Computed values

Task: estimate the rev-vdW-DF2 result for the band of the antisymmetric N-H stretch of NH2 bonded to N and Rh (one mode per cell) at the reacting site after the step N2H4 → NHNH2* + H* (N2H4 dissociates at a bond to H) on bare Rh(111) (1.0 nm² cell) (remark: the product may have lower forms).
Answer: mean internuclear distance r of the bonds taking part in the stretch 1.030 Å

Q: What does CCSD(T) with measured sublimation enthalpies and rev-vdW-DF2's formation energy of the solid give for the reaction 3 Ni(CH2CHCH2)2(g) + AlCl3(g) + 9/2 H2(g) → Ni3Al(s) + 6 CH3CHCH2(g) + 3 HCl(g)?
A: The heat of reaction at 298 K (ΔH) is -2.80 eV.

Task: estimate the RPBE on r2SCAN geometries result for K migration by the vacancy mechanism in Ni3Si [Pm-3m] (on Ni's site, paired with a vacancy of Ni) (remark: not checked against measurements; the host rearranges differently round the pair and the lone vacancy; in the lowest pair an atom of Si has filled the Ni vacancy and left its own site empty).
Answer: vacancy–solute binding energy, positive for attraction 1.60 eV

Q: What does RPBE//r2SCAN+rVV10 give for the reaction O-H* + O-Ga(OH)2* → (O)2Ga(OH)* + H2O (condensation; following O-H* + GaMe3 → O-GaMe2* + CH4 and then O-GaMe2* + H2O → O-GaMe(OH)* + CH4 and then O-GaMe(OH)* + H2O → O-Ga(OH)2* + CH4; the grafted Ga is bonded to one O and one OH of the surface) on β-phase Ga2O3(010) surface after hydroxylation, with areal densities of 5.8 nm⁻² for terminal OH and 5.8 nm⁻² for bridging OH (1.37 nm² surface cell) (remark: not checked against measurements; may be largely strain)?
A: The reaction energy to the separated products is 1.10 eV, the reaction energy, final state = products on the surface before desorption is 0.42 eV and the energy of desorption of the gaseous product is 0.67 eV.

Task: estimate the HISS result for N_Si near the HfO2/Si(001) interface (d = 1.8 Å into Si, interface 1: upper Si(001)/HfO2) (remark: one site in one model; a metastable level in HSE06; includes a wider rearrangement of the stack; its rebonding leaves an atom further out short of a bond; the same calculation in HSE06 missed its lab check).
Answer: ε(-2/-3) − E_VBM, Si 0.98 eV

Q: What does ωB97M-V//ωB97X-D3(BJ) give for the gas-phase dissociation CrCp(CO)(NO)⁺ → Cr(CO)(NO) + Cp⁺ (remark: not checked against measurements; a ground state's spin is unsure; spin-contaminated)?
A: The ΔE_diss(0 K) is 4.78 eV.

Task: estimate the HSE06 result for a nearest-neighbor Ge_Si–Na_i pair in alpha-quartz SiO2 (total spin moment of 1 μB in the 0 charge state and 0 μB in the -1 charge state, with a metastable structure in the 0 charge state) (remark: it has rearranged away from the named sites; one charge is never the lowest (negative U); such barriers missed their lab check, and real ones can be far lower).
Answer: electron capture barrier Eb (classical, CCD, initial charge state q = 0) 1.00 eV, Marcus barrier for electron capture in charge state 0 1.09 eV and Marcus barrier height for hole trapping at the defect with charge -1 1.27 eV

Q: What does HSE06 ΔSCF on r2SCAN+rVV10 geometries give for a Hf atom (in C8H25HfN4; bonded to 4 N, and to O and N of the surface) of reacted Hf(NMe2)4 (turned into C8H25HfN4 (with H from the slab, on N and O)) on aminated m-HfO2(001) with 3.8 bridging NH2/nm² and 3.8 bridging OH/nm² (surface concentration Γ = 0.95 nm⁻²) (remark: its lab check passed, but had no case like this; the surface is metastable, as it has a lower form; other products may be lower; less sure for a transition metal in a compound)?
A: The Hf 4f7/2 binding energy shift relative to the substrate peak is -0.77 eV.

Q: What does ωB97X-D3(BJ) give for the pre-reactive complex in the gas-phase insertion reaction of NiCl2 with SiHCl to give Ni(SiHCl2)Cl (triplet spin state)?
A: The interatomic distance R(Ni-Cl) for the bond cleaved during the reaction is 2.25 Å, the Ni–Cl Mayer BO (bond cleaved in the reaction) is 0.63, the nickel–silicon distance for the bond that the reaction forms is 3.13 Å, the MBO of the Ni–Si bond that forms in the reaction is 0.05, the silicon–chlorine distance for the bond that the reaction forms is 2.31 Å and the MBO of the Si–Cl bond that forms in the reaction is 0.65.

Task: estimate the rev-vdW-DF2//r2SCAN+rVV10 result for the reaction La(N2H4)2* + 3 Cl* → La vacancy + LaCl3(N2H4)2(g) at a top La atom (originally bonded to 8 Cl) on (10-10) facet of LaCl3 (1.96 nm² surface cell) (remark: not checked against measurements; a state may be metastable).
Answer: energy cost of releasing the etch product from the surface into the gas phase 3.99 eV

Q: What does r²SCAN give for the P6₃mc phase of AlN with 1.39% of its nitrogen atoms replaced by selenium (6.7×10²⁰ cm⁻³) (periodic array of neutral dopants, at the undoped r2SCAN lattice, a competing form, site symmetry 3m) (remark: not checked against measurements)?
A: The energy relative to the preferred form with site symmetry m is 0.47 eV, the avg. NN bond length at the Se atom is 2.310 Å, the distance from Se to its closest neighboring atom is 2.304 Å, the longest Se nearest-neighbor bond length is 2.330 Å, the displacement of the Se atom from its ideal lattice site is 0.03 Å and the spin magnetic moment per dopant atom is 0.78 μB.

Task: estimate the DD-r2SCAN result for a nearest-neighbor S_As–V_As pair in GaAs (overall spin moment 1 μB when the defect charge is +1, 0 μB when it is 0) (remark: one charge is never the lowest (negative U); such values missed their lab check).
Answer: vertical emission energy for radiative electron capture at charge state +1 0.62 eV and vertical excitation energy from the VBM to the defect level, initial charge state +1 0.72 eV

Q: What does rev-vdW-DF2 give for CO adsorbed on the Si-terminated (011) surface of MnP-type RhSi (axes b < a < c) with 6.3 Cl per nm² adsorbed beforehand (surface cell area 1.58 nm²) (remark: this method missed its lab check on clean surfaces)?
A: The surface binding energy of the adsorbate, Eb (negative if bound) is -1.51 eV and the E_ads − E_ads(clean surface), positive if weaker is -0.24 eV.

Q: What does r2SCAN+rVV10 give for F on Sb's site in Al4Sb3As [P-43m] (an ordered alloy) (remark: may be far off, from a poor partition)?
A: The net atomic charge of F from Bader analysis, defect charge state +2 is -0.98 e, the net atomic charge of F from Bader analysis, defect charge state 0 is -1.00 e and the net atomic charge of F from Bader analysis, defect charge state -2 is -1.01 e.

Q: What does ωB97M-V/SMD//B3LYP-D4 give for the intermediate in the aqueous cleavage of the Si-N bond of Si(CH3)(OH)2-NHSiH3 (a cluster model of SiCN) by OH⁻ with N(CH3)4⁺ (3 further explicit waters, etchant at 1 mol/L, its parts already together, associative path; at this point: adduct)?
A: The WBI(Si–N_leaving) is 0.73, the intrinsic atomic orbital partial charge on the central silicon atom is 1.72 e and the partial charge on the leaving nitrogen from intrinsic atomic orbital analysis is -1.17 e.

Q: What does HSE06 give for a nearest-neighbor Sr_Zr–V_O pair in monoclinic ZrO2 [P2_1/c] (charge -1, spin 1/2, on the O site with 3 Zr at a mean 2.09 Å, about C1 symmetry, nucleus: Zr with 7 O at 2.04 to 2.29 Å, 3.53 Å from the atom with the most spin)?
A: The Voronoi spin population of the atom is 0.006 electrons, the Ns↑ − Ns↓ in the atom's PAW sphere is 0.002 electrons and the integrated d spin density inside the atomic PAW sphere is 0.003 electrons.